Compound	Symmetry	System	Functional	Remark	Relative energy taking the P3m1 atomic ordering with 40% unlike-species pairs as zero [meV per atom]
ordered GaTe$_{0.5}$Se$_{0.5}$	P3m1	ordered P3m1 structure with 10% unlike-atom pairs	PBE+D3(BJ)	-	0.295
TaNbC	P3m1	ordered P3m1 structure with 50% unlike-atom pairs	MACE-MPA-0 (machine-learned potential)	-	-2.645
In2GaAlN4	P3m1	P3m1 order with 10% unlike pairs	DFT-LDA	doubtful: it includes the strain energy of another functional's geometry	2.629
Sn$_{2}$S$_{2}$SeTe	P3m1	ordered P3m1 structure with 30% unlike-atom pairs	r²SCAN+rVV10	doubtful: it includes the strain energy of another functional's geometry	0.832